Computed values

Calculations on Na2Sc2S3Te (C2) with r²SCAN (remark: doubtful: it relaxed to a cell whose proportions differ from the given one's by over 8%) yield an average volume per atom of 28 Å³/atom.